Simulation summary

1. zinc-blende ZnS (F-43m), Zn-site Mo (Mo_Zn), in the growth that favours it most, with chemical potentials relative to the elements of 0 eV for Mo and -0.5 eV for Zn: r²SCAN with HSE06 band edges (remark: the defect may not keep this charge in a larger cell; not checked against measurements) formation energy in the -3 charge state with the Fermi level at the valence band maximum 13.77 eV